DFT results

Formula, Case, Theory, Remark, Result
amorphous In-Zn oxide (In:Zn = 1:3), "Zn atom (bonded to 4 O; 3.31 Å from the defect) at an O vacancy (charge +2; the missing O was bonded to 1 In and 4 Zn; nearest metals Zn at 2.0 Å, Zn at 2.1 Å, Zn at 2.3 Å, In at 2.4 Å and Zn at 3.0 Å)", HSE06 on r2SCAN geometries, such values missed their lab check; a learned potential made the glass; includes a lasting rearrangement of the glass, quadrupole coupling C_Q of ⁶⁷Zn 14.1 MHz
"gallium zinc oxide (amorphous, 1 Ga per 1 Zn)", "Zn atom (bonded to 5 O; to 4 O without the defect; 3.97 Å from the defect) at an O vacancy (charge +2; the missing O was bonded to 2 Ga and 1 Zn; nearest metals Ga at 2.0 Å, Ga at 2.1 Å, Zn at 2.5 Å, Ga at 3.3 Å and Ga at 3.4 Å)", LAK on r2SCAN geometries, such values missed their lab check; a learned potential made the glass, quadrupole coupling C_Q of ⁶⁷Zn -26.3 MHz
"gallium zinc oxide (amorphous, 1 Ga per 2 Zn)", "Zn atom (bonded to 5 O; 3.93 Å from the defect) at an O vacancy (charge 0; the missing O was bonded to 1 Ga and 2 Zn; nearest metals Ga at 1.5 Å, Zn at 1.5 Å, Zn at 1.9 Å, Ga at 3.0 Å and Zn at 3.3 Å)", r2SCAN, such values missed their lab check; a learned potential made the glass, quadrupole coupling C_Q of ⁶⁷Zn 28.0 MHz; field-gradient asymmetry η 0.87
"indium zinc oxide (amorphous, 2 In per 1 Zn)", "Zn atom (bonded to 4 O; to 5 O without the defect; 2.87 Å from the defect) at interstitial H (charge -1; as H on metal; nearest metals In at 1.8 Å, In at 2.0 Å, Zn at 2.9 Å, Zn at 3.1 Å and In at 3.4 Å)", LAK on r2SCAN geometries, "such values missed their lab check; a learned potential made the glass; usually not the lowest form at this charge; the sign means little, as η is near 1", quadrupole coupling C_Q of ⁶⁷Zn -23.5 MHz
"gallium zinc oxide (amorphous, 1 Ga per 5 Zn)", "Zn atom (bonded to 4 O; 3.79 Å from the defect) at interstitial H (charge -1; as H on metal; nearest metals Zn at 1.6 Å, Ga at 2.6 Å, Zn at 2.7 Å, Zn at 3.0 Å and Ga at 3.0 Å)", LAK on r2SCAN geometries, such values missed their lab check; a learned potential made the glass; usually not the lowest form at this charge; includes a lasting rearrangement of the glass, quadrupole coupling C_Q of ⁶⁷Zn 11.0 MHz
a-InGaZnO₄ obtained at a quenching rate of 3 K ps⁻¹, "Zn atom (bonded to 4 O; 3.40 Å from the defect) at an O vacancy with one H 2.1 Å away (charge -1; as H on metal; the missing O was bonded to 2 In, 1 Ga and 1 Zn; the metals nearest to the vacant site are In at 1.3 Å, In at 2.1 Å, Ga at 2.3 Å, Zn at 2.7 Å and Ga at 3.4 Å)", LAK on r2SCAN geometries, "such values missed their lab check; a learned potential made the glass; metals trap two of the electrons, and in HSE06 such forms are almost never as stable as charge +1", quadrupole coupling C_Q of ⁶⁷Zn 22.4 MHz
"indium zinc oxide (amorphous, 1 In per 2 Zn)", "Zn atom (bonded to 3 O and 1 H; to 4 O without the defect; 1.67 Å from the defect) at an O vacancy holding one H (charge +1; as H on metal; the missing O was bonded to 5 Zn; nearest metals Zn at 1.9 Å, Zn at 2.0 Å, Zn at 2.1 Å, Zn at 2.4 Å and Zn at 2.5 Å)", HSE06 on r2SCAN geometries, such values missed their lab check; a learned potential made the glass, quadrupole coupling C_Q of ⁶⁷Zn -15.0 MHz
amorphous InGaZnO_x (In/Ga/Zn molar ratio 1/3/6), "Zn atom (with a share of the trapped electrons; neighbours O at 1.92, 1.92 and 2.33 Å; nearest metal Zn at 2.45 Å; 4.58 Å from the defect) at interstitial H (charge -1; as a hydroxyl; nearest metals Zn at 2.4 Å, Ga at 2.4 Å, Zn at 2.5 Å, Zn at 2.6 Å and Ga at 2.6 Å)", LAK on r2SCAN geometries, "such values missed their lab check; a learned potential made the glass; metals trap two of the electrons, and in HSE06 such forms are almost never as stable as charge +1; includes a lasting rearrangement of the glass", quadrupole coupling C_Q of ⁶⁷Zn 34.0 MHz; field-gradient asymmetry η 0.47
amorphous In-Ga-Zn oxide (In:Ga:Zn = 2:3:1), "Zn atom (bonded to 5 O; 2.48 Å from the defect) at interstitial H (charge +1; as a hydroxyl; nearest metals Zn at 2.5 Å, In at 2.7 Å, Zn at 2.7 Å, In at 2.8 Å and Ga at 3.1 Å)", r2SCAN, such values missed their lab check; a learned potential made the glass; includes a lasting rearrangement of the glass, quadrupole coupling C_Q of ⁶⁷Zn 12.0 MHz; field-gradient asymmetry η 0.19
amorphous InGaZnO_x (In/Ga/Zn molar ratio 1/1/4), "Zn atom (bonded to 4 O; 3.55 Å from the defect) at an O vacancy (charge +2; the missing O was bonded to 1 In and 3 Zn; nearest metals Zn at 1.8 Å, Zn at 2.0 Å, Zn at 2.2 Å, In at 2.4 Å and Ga at 3.5 Å)", HSE06 on r2SCAN geometries, such values missed their lab check; a learned potential made the glass, quadrupole coupling C_Q of ⁶⁷Zn 17.5 MHz
amorphous In-Ga-Zn oxide (In:Ga:Zn = 10:1:1), "Zn atom (bonded to 4 O at 1.92 to 2.03 Å), defect-free, quenched sample 5", LAK on r2SCAN geometries, such values missed their lab check; a learned potential made the glass, quadrupole coupling C_Q of ⁶⁷Zn 19.5 MHz
"gallium zinc oxide (amorphous, 5 Ga per 1 Zn)", "Zn atom (bonded to 5 O; 3.35 Å from the defect) at interstitial H (charge -1; as H on metal; nearest metals Ga at 1.5 Å, Ga at 2.7 Å, Ga at 2.8 Å, Ga at 3.2 Å and Zn at 3.4 Å)", LAK on r2SCAN geometries, such values missed their lab check; a learned potential made the glass; usually not the lowest form at this charge, quadrupole coupling C_Q of ⁶⁷Zn 19.9 MHz
amorphous In-Ga-Zn oxide (In:Ga:Zn = 1:1:2), "Zn atom (bonded to 4 O; 3.31 Å from the defect) at an O vacancy with one H 4.8 Å away (charge -1; as H on metal; the missing O was bonded to 1 In and 2 Zn; the metals nearest to the vacant site are In at 1.4 Å, Zn at 2.0 Å, Zn at 2.5 Å, Zn at 3.1 Å and Zn at 3.3 Å)", LAK on r2SCAN geometries, "such values missed their lab check; a learned potential made the glass; metals trap two of the electrons, and in HSE06 such forms are almost never as stable as charge +1", quadrupole coupling C_Q of ⁶⁷Zn 33.3 MHz
"indium zinc oxide (amorphous, 1 In per 1 Zn)", "Zn atom (bonded to 4 O at 1.91 to 2.03 Å), non-defective cell, melt-quench realization 5", r2SCAN with semicore states, such values missed their lab check; a learned potential made the glass, quadrupole coupling C_Q of ⁶⁷Zn 15.7 MHz
amorphous In-Ga-Zn oxide (In:Ga:Zn = 3:1:2), "Zn atom (bonded to 5 O; 3.69 Å from the defect) at an O vacancy holding two H (charge +2; as one H on metal and a hydroxyl; the missing O was bonded to 4 In; nearest metals In at 2.1 Å, In at 2.3 Å, In at 2.3 Å, In at 2.6 Å and Ga at 3.5 Å)", r2SCAN, such values missed their lab check; a learned potential made the glass, quadrupole coupling C_Q of ⁶⁷Zn 18.0 MHz; field-gradient asymmetry η 0.28
"indium zinc oxide (amorphous, 1 In per 5 Zn)", "Zn atom (bonded to 3 O; to 4 O without the defect; 3.49 Å from the defect) at interstitial H (charge -1; as a hydroxyl; nearest metals Zn at 2.2 Å, Zn at 2.3 Å, Zn at 2.4 Å, Zn at 2.4 Å and Zn at 2.5 Å)", r2SCAN, "such values missed their lab check; a learned potential made the glass; metals trap two of the electrons, and in HSE06 such forms are almost never as stable as charge +1; includes a lasting rearrangement of the glass", quadrupole coupling C_Q of ⁶⁷Zn 47.9 MHz; field-gradient asymmetry η 0.34
amorphous InGaZnO_x (In/Ga/Zn molar ratio 1/3/2), "Zn atom (bonded to 4 O at 1.91 to 2.17 Å), non-defective cell, melt-quench realization 8", r2SCAN with semicore states, such values missed their lab check; a learned potential made the glass, quadrupole coupling C_Q of ⁶⁷Zn -26.0 MHz
amorphous In-Ga-Zn oxide (In:Ga:Zn = 2:1:3), "Zn atom (bonded to 4 O; 3.79 Å from the defect) at an O vacancy holding one H (charge +1; as H on metal; the missing O was bonded to 1 In, 1 Ga and 2 Zn; nearest metals Zn at 1.8 Å, Zn at 1.9 Å, In at 2.2 Å, Ga at 2.3 Å and Zn at 3.4 Å)", LAK on r2SCAN geometries, such values missed their lab check; a learned potential made the glass, quadrupole coupling C_Q of ⁶⁷Zn 21.5 MHz
"gallium zinc oxide (amorphous, 2 Ga per 1 Zn)", "Zn atom (bonded to 4 O; 3.57 Å from the defect) at an O vacancy (charge 0; the missing O was bonded to 2 Ga and 1 Zn; nearest metals Ga at 1.4 Å, Ga at 1.5 Å, Zn at 2.1 Å, Zn at 3.1 Å and Ga at 3.1 Å)", HSE06 on r2SCAN geometries, such values missed their lab check; a learned potential made the glass, quadrupole coupling C_Q of ⁶⁷Zn -23.5 MHz
amorphous InGaZnO_x (In/Ga/Zn molar ratio 3/1/1), "Zn atom (bonded to 4 O; 2.68 Å from the defect) at interstitial H (charge +1; as a hydroxyl; nearest metals Ga at 2.4 Å, Zn at 2.4 Å, Zn at 2.7 Å, In at 3.0 Å and In at 3.2 Å)", HSE06 on r2SCAN geometries, "such values missed their lab check; a learned potential made the glass; the sign means little, as η is near 1", quadrupole coupling C_Q of ⁶⁷Zn -28.7 MHz
amorphous InGaZnO_x (In/Ga/Zn molar ratio 1/2/1), "Zn atom (bonded to 4 O; 3.55 Å from the defect) at interstitial H (charge +1; as a hydroxyl; nearest metals Zn at 2.4 Å, Ga at 2.4 Å, In at 2.6 Å, In at 2.6 Å and In at 2.7 Å)", r2SCAN, such values missed their lab check; a learned potential made the glass, quadrupole coupling C_Q of ⁶⁷Zn 16.2 MHz; field-gradient asymmetry η 0.67
amorphous In-Ga-Zn oxide (In:Ga:Zn = 5:1:6), "Zn atom (bonded to 4 O; 3.37 Å from the defect) at an O vacancy with one H 2.6 Å away (charge -1; as H on metal; the missing O was bonded to 2 In and 2 Zn; the metals nearest to the vacant site are In at 1.6 Å, In at 1.9 Å, Zn at 2.6 Å, Zn at 2.7 Å and Zn at 2.9 Å)", LAK on r2SCAN geometries, "such values missed their lab check; a learned potential made the glass; it may ionize in a larger cell; metals trap two of the electrons, and in HSE06 such forms are almost never as stable as charge +1", quadrupole coupling C_Q of ⁶⁷Zn 19.1 MHz